Calculated properties

Crystal, Symmetry, System, Theory, Remark, Voronoi atomic spin population ρ [electrons]
HfO2, "Pca21, No. 29", "Ti–C complex (Ti(Hf)–C(O)), charge -1, spin 1/2, on the O site with 3 Hf at a mean 2.10 Å, about C1 symmetry, nucleus: Ti with 1 C at 1.89 Å and 6 O at 2.07 to 2.38 Å, part of the defect, 1.89 Å from the atom with the most spin", DD-PBE0 on HSE06 geometries, this charge is never the stable one; the electron may be partly the host's own, 0.102